PtSO in No. 160
functional: HSE06
calculated lowest direct band-gap energy E_dir: 2.519 eV

ScTaCl8 in P2
functional: HSE06
calculated lowest direct band-gap energy E_dir: 3.240 eV

zinc-blende tin carbide
functional: LDA
calculated lowest direct band-gap energy E_dir: 1.139 eV

ordered SnGe0.5Si1.5N4 in No. 6, [010]–[100] shear strain: +2.25%
functional: HSE06@PBE
calculated lowest direct band-gap energy E_dir: 3.224 eV